Simulation summary

the step H<sub>2</sub>O* → OH* + H* on hfac-precovered Ir(211) (1.6 hfac/nm²) (1.82 nm² cell, hfac: hexafluoroacetylacetonate) was studied in r2SCAN+rVV10//rev-vdW-DF2 (remark: not checked against measurements), where its Δ<sub>r</sub>E for separately adsorbed species equals -0.32 eV.
Within optB88-vdW//rev-vdW-DF2, the reaction SiCH3* + H* → CH4* + Si* on Mo/Si-terminated tetragonal MoSi2(110) (remark: not checked against measurements) is found to have a Δ<sub>r</sub>E for separately adsorbed species of -0.02 eV.
cleavage of hydrogen from surface-bound CH<sub>2</sub>CH, with CH<sub>2</sub>C and H both staying adsorbed, on Ni<sub>2</sub>Al<sub>3</sub>(10-11) terminated by aluminum was studied in optB88-vdW//rev-vdW-DF2 (remark: not checked against measurements), where its Δ<sub>r</sub>E for separately adsorbed species equals -0.32 eV.
Within rev-vdW-DF2, the reaction Ni(CH2CHCH2)* → Ni* + CH2CHCH2* on Ni/Si-terminated NiSi(010) (axes b < a < c) (remark: this method puts whole depositions too far uphill) is found to have a Δ<sub>r</sub>E for separately adsorbed species of -0.03 eV.
Within r2SCAN+rVV10, the reaction Hf-O + H2S → Hf-SH + H-O of one molecule with one Hf-O bond in HfSiO<sub>4</sub> in the amorphous state (representative scissile bond of 2.02 Å, attacked Hf center 6-fold coordinated by O, departing O 3-fold by Hf, angled 113° and 147° from that bond) (remark: this method missed its lab check on reaction energies; a learned potential made the glass; other bonds change too; the search is unsure in glasses with a metal; the attacked bond doesn't fully break; includes a lasting rearrangement of the glass) is found to have a net reaction energy E<sub>rxn</sub> (reference: molecule in vacuum and empty glass matrix, negative values favorable) of 0.64 eV.
Within r2SCAN+rVV10//rev-vdW-DF2, HCHO(ad) → CH<sub>2</sub>(ad) + O(ad) on Cp/Ru(0001) (Cp precoverage 1.9 × 10¹⁴ cm⁻²) (slab area 1.59 × 10⁻¹⁴ cm² per cell) (remark: not checked against measurements) is found to have a Δ<sub>r</sub>E for separately adsorbed species of -1.06 eV.
ZrF<sub>4</sub>* + AlH<sub>2</sub>* → AlH<sub>2</sub>F* + ZrF<sub>3</sub>* over Al-terminated ZrAl<sub>3</sub>(110) in the D0_23 structure was studied in r2SCAN+rVV10//rev-vdW-DF2 (remark: this method puts whole depositions too far uphill), where its Δ<sub>r</sub>E for separately adsorbed species equals 0.50 eV.
the reaction AlH(CH3)2* → Al(CH3)2* + H* on Al-terminated θ-CuAl2(001) precovered with 1.1 iPr-amd per nm² (1.83 nm² cell, iPr-amd: N,N'-diisopropylacetamidinate) was studied in rev-vdW-DF2 (remark: this method puts whole depositions too far uphill), where its Δ<sub>r</sub>E for separately adsorbed species equals 0.33 eV.
HCOOH(ads) → CHOH(ads) + O(ads) on Rh(211) at a CH<sub>2</sub>CHCH<sub>2</sub> precoverage of 2.8 nm⁻² (slab area 1.07 × 10⁻¹⁴ cm² per cell) was studied in rev-vdW-DF2 (remark: not checked against measurements; the layer rearranges into a higher form than its reference, and a lower one may exist), where its Δ<sub>r</sub>E for separately adsorbed species equals 0.22 eV.
Within r2SCAN+rVV10//rev-vdW-DF2, the reaction SiCl* → Cl* + Si* on Si-terminated NbSi2(10-12) precovered with 3.9 N per nm² (slab area 1.53 × 10⁻¹⁴ cm² per cell) (remark: not checked against measurements; the surface itself rearranges; the layer rearranges into a lower form than its reference; the layer has a lower arrangement that the search missed; the search may have missed a lower arrangement of the layer) is found to have a Δ<sub>r</sub>E for separately adsorbed species of 0.09 eV.
conversion of the ring species cyclo[CCH<sub>2</sub>CH<sub>2</sub>CHCCHCH<sub>2</sub>CH]* to cyclo[CCHCH<sub>2</sub>CHCCHCH<sub>2</sub>CH]* with release of H* onto Pt(111) was studied in r2SCAN+rVV10//rev-vdW-DF2 (remark: not checked against measurements), where its Δ<sub>r</sub>E for separately adsorbed species equals -0.17 eV.
The reaction O-GaMe2* + MeNH2 → O-GaMe(NHMe)* + CH4 (co-reactant's ligand exchange; following O-H* + GaMe3 → O-GaMe2* + CH4; the grafted Ga is bonded to one O and one OH of the surface) on α-cristobalite SiO<sub>2</sub>(101) surface with 4.9 single silanol groups/nm² (simulation box cross-sectional area: 1.63 nm2) was studied in HSE06-D3(BJ)//r2SCAN+rVV10 with a ωB97M-V cluster correction (remark: not checked against measurements), where its E<sub>rxn</sub> (non-interacting reactants to non-interacting products) equals -0.29 eV, its reaction energy ΔE from non-interacting reactants to adsorbed products, desorption not included equals -0.41 eV and its ΔE for desorption of the volatile product equals 0.11 eV.
CHCHCHCHCCHCH* → CHCHCCHCCHCH* + H* on η2-CuAl(001) (Al/Cu-terminated, axis convention b < c < a) was studied in RPBE//rev-vdW-DF2 (remark: not checked against measurements), where its Δ<sub>r</sub>E for separately adsorbed species equals -0.04 eV.
The reaction Si-C + H2S → Si-SH + H-C of one molecule with one Si-C bond in Si<sub>40</sub>O<sub>40</sub>N<sub>18</sub>C<sub>10</sub>H<sub>14</sub> model of amorphous SiOCN with 11 at.% hydrogen (typical-bond average, N = 3) was studied in r2SCAN on r2SCAN+rVV10 geometries (remark: the same calculation in r2SCAN+rVV10 missed its lab check on reaction energies; the glass is a bond-switching model; many such bonds gave no path), where its net reaction energy E<sub>rxn</sub> (reference: molecule in vacuum and empty glass matrix, negative values favorable) equals 1.04 eV.
The etch step (*Ge)2GeF2 + F(g) → (*Ge)GeF3 + *Ge• (F• breaking the Ge-Ge back bond; once the site has reacted with 1 HF) on Ge(100)-(2×1) surface with every surface dimer terminated by one H per atom (periodic surface cell, 1.28 nm² in area) was studied in r2SCAN+rVV10 (remark: not checked against measurements; its electronic state is in doubt), where its reaction energy ΔE<sub>r</sub> from the isolated reactants to the product equals -3.20 eV.
Within HSE06-D3(BJ)//r2SCAN+rVV10, the etch step (*Si)2(*SiF)SiF + F(g) → (*Si)2SiF2 + *SiF• (F• breaking the Si-Si dimer bond; biaxially strained by +2%) on Si(100)-(2×1), with one F on each dimer atom (1.23 nm² cell) (remark: not checked against measurements) is found to have a reaction energy ΔE<sub>r</sub> from the isolated reactants to the product of -3.89 eV.
cleavage of hydrogen from surface-bound CH<sub>3</sub>CHO, with CH<sub>3</sub>CO and H both staying adsorbed, on NiAl(100) terminated by aluminum was studied in optB88-vdW//rev-vdW-DF2 (remark: not checked against measurements), where its Δ<sub>r</sub>E for separately adsorbed species equals -0.35 eV.
Within r2SCAN+rVV10, the reaction Mg-O + HF → Mg-F + H-O of one molecule with one Mg-O bond in amorphous CaMgSi2O6 (lowest found in a search over such bonds) (remark: this method missed its lab check on reaction energies; a learned potential made the glass; the search is unsure in glasses with a metal; the attacked bond doesn't fully break) is found to have a net reaction energy E<sub>rxn</sub> (reference: molecule in vacuum and empty glass matrix, negative values favorable) of -1.90 eV.
Within RPBE//rev-vdW-DF2, the surface reaction SiClF<sub>3</sub>(a) → SiClF<sub>2</sub>(a) + F(a) on the Si termination of HfSi(210) (unit cell axes b < c < a) (remark: not checked against measurements) is found to have a Δ<sub>r</sub>E for separately adsorbed species of -1.08 eV.
The reaction B-N + HBr → B-Br + H-N of one molecule with one B-N bond in amorphous sp²-bonded BN (at one 1.48 Å bond picked as typical, with the attacked B bonded to 3 N, and the leaving N to 3 B at angles of 105° and 108° to the bond) was studied in r2SCAN+rVV10 (remark: this method missed its lab check on reaction energies; the glass is a bond-switching model), where its net reaction energy E<sub>rxn</sub> (reference: molecule in vacuum and empty glass matrix, negative values favorable) equals 2.23 eV.
SiFI* dissociation to SiF* + I* on the Ti<sub>5</sub>Si<sub>3</sub>(0001) surface exposing both Si and Ti was studied in optB88-vdW//rev-vdW-DF2 (remark: not checked against measurements; the program warned about an electronic state), where its Δ<sub>r</sub>E for separately adsorbed species equals -0.85 eV.
CH<sub>2</sub>CCHC* dissociation to CH<sub>2</sub>CCC* + H* on the CoSi<sub>2</sub>(110) surface exposing both Co and Si was studied in RPBE//rev-vdW-DF2 (remark: not checked against measurements), where its Δ<sub>r</sub>E for separately adsorbed species equals 0.57 eV.
Within rev-vdW-DF2 on r2SCAN+rVV10 geometries, the reaction Si-O + H2 → Si-H + H-O of one molecule with one Si-O bond in Hf<sub>2</sub>Si<sub>2</sub>O<sub>5</sub>N<sub>2</sub> in the amorphous state (for one 1.66 Å bond taken as typical, between an attacked Si with 2 O and 2 N nearest neighbours and a leaving O with 1 Si and 2 Hf at 92° and 97° to the bond) (remark: the same calculation in r2SCAN+rVV10 missed its lab check on reaction energies; a learned potential made the glass; other bonds change too; the search is unsure in glasses with a metal) is found to have a net reaction energy E<sub>rxn</sub> (reference: molecule in vacuum and empty glass matrix, negative values favorable) of 1.77 eV.
Within RPBE//rev-vdW-DF2, the reaction Hf(NH2)CpCl3* → Hf(HCl)Cp(NH)Cl2* on Hf/N-terminated HfN(100) (remark: this method puts whole depositions too far uphill; an adsorbate's ring lies on the surface, and has nearly left its metal) is found to have a Δ<sub>r</sub>E for separately adsorbed species of 2.14 eV.